Computed values

formula  symmetry  method  absorption of a small sphere in water (400 to 700 nm) [μm²/μm³]  absorption of a small sphere in water (700 to 1350 nm) [μm²/μm³]
Ga9Ni2Ba  P6/mmm  r²SCAN  10  2.8
CaYRu2Si4  Pm  r²SCAN  14  7.7